{"formula": "amorphous Al2O3 sandwiched between Mo(110) electrodes with 6.2 additional O atoms/nm²", "case": "O atom (bonded to 1 Al at 1.81 Å and 2 Mo at 1.97 to 2.06 Å; 2.5 Å from the defect's centre; 1.3 Å outside the electrode's outer plane) at a Mo vacancy (0.3 Å outside the electrode's outer plane) in a stack", "xc": "PBEsol ΔSCF on r²SCAN geometries", "remark": "atoms' shifts narrowly missed their lab check; one small model of the interface; the stack has a lower, rebuilt form; the oxide's binding energies are probably too high", "O 1s binding energy relative to the Fermi level, calibrated to one measured line [eV]": 530.37}
{"formula": "a-InZnO (In:Zn = 1:3)", "case": "In atom (bonded to 5 O at 2.05 to 2.40 Å), melt-quench model no. 2, without defects", "xc": "HSE06 on r²SCAN geometries", "remark": "such values missed their lab check, which had only other elements; a learned potential made the glass", "quadrupole coupling constant C_Q of ¹¹⁵In [MHz]": -175}
{"formula": "AlN with 6.25% cation-site Si doping compensated by 2.08% cation-site vacancies in the layered-hexagonal (h-BN-type) phase, layers held planar", "case": "stress-free, Al44Si3N48 SQS supercell, one configuration", "xc": "r²SCAN+rVV10", "remark": "the same calculation in HSE06 missed its lab check", "calculated band-gap energy (counting any defect levels) [eV]": 3.80}
{"formula": "Nb7As4", "sg": "C2/m", "case": "r²SCAN geometry, b < c < a setting", "xc": "r²SCAN + Boltzmann transport with a constant mean free path", "remark": "this method missed its lab check; a component's sign depends on the scattering that is assumed; the bands' parts of the mean Hall coefficient nearly cancel, so unequal scattering could change even its sign", "295 K ordinary Hall coeff. (low field, avg. over directions, − for electrons, + for holes) [×10⁻¹⁰ m³/C]": -0.683}
{"formula": "polar orthorhombic (Pca21) ZrO2 with Zn on 3.12% of the cation sites and compensating vacancies on 1.56% of the O sites", "case": "(001) epitaxial film, -2% biaxial strain, alloy modeled by one Zr31ZnO63 SQS", "xc": "r²SCAN+rVV10", "remark": "not checked against measurements", "direction-averaged clamped-strain static permittivity": 24.6, "static relative permittivity εr along the film normal at constant strain": 29.5, "average high-frequency dielectric constant ε∞": 5.02, "low-frequency dielectric constant along [100], the long axis, at constant strain": 20.1, "strain-clamped static dielectric constant εbb": 24.1, "ε33^S (static, polar axis c)": 29.5}
{"formula": "intermediate in the aqueous cleavage of the Ge-S bond of Ge(OH)3-SGeH3 (a cluster model of sulfur-passivated germanium) by acid hydrolysis with H3O⁺", "case": "3 further explicit waters, etchant at 1 mol/L, associative path; at this point: adduct", "xc": "ωB97M-V/SMD//B3LYP-D4", "Ge–S(leaving group) Wiberg bond index": 0.36, "intrinsic atomic orbital partial charge on the central germanium atom [e]": 1.66, "net atomic charge of the leaving S from IAO population analysis [e]": -0.23}
{"formula": "gas-phase dissociative ionization e⁻ + IrCp(cod) → IrCp + cod⁺ + 2 e⁻", "case": "cod: 1,5-cyclooctadiene", "xc": "PBE0-D3(BJ)//ωB97X-D3(BJ)", "remark": "not checked against measurements", "thermochemical reaction threshold ΔE(0 K) [eV]": 13.66}
{"formula": "antipolar Pbca-HfO2 with 6.25% of the host cations replaced by cerium", "case": "+2% biaxial strain relative to the polar phase's (111) plane, lowest-energy orientation for this phase, one Hf30Ce2O64 SQS cell", "xc": "r2SCAN", "remark": "not checked against measurements", "energy relative to the polar orthorhombic Pca2_1 film [meV per formula unit]": -4.2}
{"formula": "B–Tc pair (neutral atoms, isolated)", "case": "lowest-energy electronic state found", "xc": "scalar-relativistic r²SCAN", "E(HOMO) at a distance of 0.9 Å [eV]": -3.81, "E(HOMO) at a distance of 1 Å [eV]": -3.70, "E(HOMO) at a distance of 1.1 Å [eV]": -4.56, "E(HOMO) at a distance of 1.2 Å [eV]": -5.15, "E(HOMO) at a distance of 1.3 Å [eV]": -5.17, "E(HOMO) at a distance of 1.4 Å [eV]": -5.06}
{"formula": "cyclo[C(CHCH)CH(O)CHCHCHCH] adsorbed on Ru(10-15)", "xc": "r²SCAN+rVV10//rev-vdW-DF2", "remark": "the same calculation in rev-vdW-DF2 missed its lab check", "formation energy referenced to gas-phase CH4, H2O and H2 [eV]": 7.12}
{"formula": "H/Si(111) at 1 ML coverage (one H atop each surface Si)", "case": "gain peak (mostly the rock of CH3 bonded to N; the higher in wavenumber of 2 such) in the infrared difference spectrum (after less before, reacting groups only, field normal to the surface, 20 cm-1 line width) of the step Si-H* + Hf(NEtMe)4 → Si-Hf(NEtMe)3* + HNEtMe, simulation cell of 1.2 nm²", "xc": "r²SCAN+rVV10", "remark": "the product may have lower forms", "ν̃_harm [1/cm]": 1239}
{"formula": "polar orthorhombic (Pca21) Hf0.5Zr0.5O2 with Be on 3.12% of the cation sites and compensating vacancies on 1.56% of the O sites", "case": "ε_biax = +2%, (111) film, one Zr16Hf15BeO63 SQS, monodomain, axes: 1 long, 3 along P (P = 0 in fluorite)", "xc": "r2SCAN", "remark": "not checked against measurements", "piezoelectric tensor element e33 [C/m²]": -1.10, "piezoelectric tensor element e31 [C/m²]": -2.19, "piezoelectric tensor element e32 [C/m²]": -1.69, "piezoelectric tensor element e15 [C/m²]": -0.18, "piezoelectric tensor element e24 [C/m²]": 0.88}